DFT results

C15 ZrZn2
functional: DFT-r2SCAN
remark: metallic, and in good metals electrons carry most of the heat
carrier thermal conductivity LσT at 300 K calculated with PBEsol: 21 W/mK
bulk modulus divided by modulus of rigidity: 1.55
vl: 5.33 km s⁻¹
transverse acoustic velocity: 3.14 km s⁻¹
Debye velocity: 3.48 km s⁻¹
Debye characteristic temperature: 406 K
theoretical minimum κL: 0.99 W/mK
experimental value: Debye temperature = 327 K (cubic Laves, MgCu2 type, calorimetric, low-temperature heat capacity)

Ti2ZnC MAX phase
functional: DFT-r2SCAN
remark: metallic, and in good metals electrons carry most of the heat
κe (Wiedemann–Franz, 300 K): 26 W/mK
bulk modulus divided by modulus of rigidity: 1.76
vl: 6.66 km s⁻¹
transverse acoustic velocity: 3.79 km s⁻¹
Debye velocity: 4.21 km s⁻¹
Debye characteristic temperature: 524 K
theoretical minimum κL: 1.4 W/mK

Ti5Ru4Rh in P4/mmm
functional: DFT-r2SCAN
remark: metallic, and in good metals electrons carry most of the heat
κe (Wiedemann–Franz, 300 K): 35 W/mK
bulk modulus divided by modulus of rigidity: 2.14
vl: 6.54 km s⁻¹
transverse acoustic velocity: 3.51 km s⁻¹
Debye velocity: 3.92 km s⁻¹
Debye characteristic temperature: 479 K
theoretical minimum κL: 1.3 W/mK

CaAgAl6 in P4/mmm
functional: DFT-r2SCAN
remark: metallic, and in good metals electrons carry most of the heat
κe (Wiedemann–Franz, 300 K): 52 W/mK
bulk modulus divided by modulus of rigidity: 1.82
vl: 6.23 km s⁻¹
transverse acoustic velocity: 3.51 km s⁻¹
Debye velocity: 3.90 km s⁻¹
Debye characteristic temperature: 429 K
theoretical minimum κL: 1.0 W/mK

YPdGa2Al4 in P4/mmm
functional: DFT-r2SCAN
remark: metallic, and in good metals electrons carry most of the heat
carrier thermal conductivity LσT at 300 K calculated with PBEsol: 35 W/mK
bulk modulus divided by modulus of rigidity: 1.88
vl: 5.79 km s⁻¹
transverse acoustic velocity: 3.23 km s⁻¹
Debye velocity: 3.60 km s⁻¹
Debye characteristic temperature: 408 K
theoretical minimum κL: 0.99 W/mK

Ti2RhPdGa2 in P-6m2
functional: DFT-r2SCAN
remark: metallic, and in good metals electrons carry most of the heat
κe (Wiedemann–Franz, 300 K): 25 W/mK
bulk modulus divided by modulus of rigidity: 3.37
vl: 5.25 km s⁻¹
transverse acoustic velocity: 2.42 km s⁻¹
Debye velocity: 2.73 km s⁻¹
Debye characteristic temperature: 331 K
theoretical minimum κL: 0.93 W/mK

Sc2Rh5SiB2 in P4/mbm
functional: DFT-r2SCAN
remark: metallic, and in good metals electrons carry most of the heat
κe (Wiedemann–Franz, 300 K): 27 W/mK
bulk modulus divided by modulus of rigidity: 2.08
vl: 6.63 km s⁻¹
transverse acoustic velocity: 3.59 km s⁻¹
Debye velocity: 4.00 km s⁻¹
Debye characteristic temperature: 509 K
theoretical minimum κL: 1.4 W/mK

LaHf2Ir2 in I4/mmm
functional: DFT-r2SCAN
remark: metallic, and in good metals electrons carry most of the heat
κe (Wiedemann–Franz, 300 K): 18 W/mK
bulk modulus divided by modulus of rigidity: 4.29
vl: 3.72 km s⁻¹
transverse acoustic velocity: 1.57 km s⁻¹
Debye velocity: 1.77 km s⁻¹
Debye characteristic temperature: 187 K
theoretical minimum κL: 0.48 W/mK

HfTe4 in P4/mcc
functional: r2SCAN+rVV10
remark: metallic, and in good metals electrons carry most of the heat
electronic part of the thermal conductivity (WF law, r2SCAN, 300 K): 9.3 W/mK
bulk modulus divided by modulus of rigidity: 1.29
vl: 3.01 km s⁻¹
transverse acoustic velocity: 1.86 km s⁻¹
Debye velocity: 2.05 km s⁻¹
Debye characteristic temperature: 193 K
theoretical minimum κL: 0.38 W/mK

RuRh2Pt in P4/mmm
functional: DFT-r2SCAN
remark: metallic, and in good metals electrons carry most of the heat
κe (Wiedemann–Franz, 300 K): 87 W/mK
bulk modulus divided by modulus of rigidity: 1.84
vl: 5.83 km s⁻¹
transverse acoustic velocity: 3.27 km s⁻¹
Debye velocity: 3.64 km s⁻¹
Debye characteristic temperature: 450 K
theoretical minimum κL: 1.2 W/mK

NiAs-type IrSn
functional: DFT-r2SCAN
remark: metallic, and in good metals electrons carry most of the heat
κe (Wiedemann–Franz, 300 K): 75 W/mK
bulk modulus divided by modulus of rigidity: 2.72
vl: 4.40 km s⁻¹
transverse acoustic velocity: 2.18 km s⁻¹
Debye velocity: 2.45 km s⁻¹
Debye characteristic temperature: 271 K
theoretical minimum κL: 0.67 W/mK

Nb3IrPt2 in P4/mmm
functional: DFT-r2SCAN
remark: metallic, and in good metals electrons carry most of the heat
κe (Wiedemann–Franz, 300 K): 45 W/mK
bulk modulus divided by modulus of rigidity: 2.15
vl: 5.29 km s⁻¹
transverse acoustic velocity: 2.83 km s⁻¹
Debye velocity: 3.16 km s⁻¹
Debye characteristic temperature: 373 K
theoretical minimum κL: 0.96 W/mK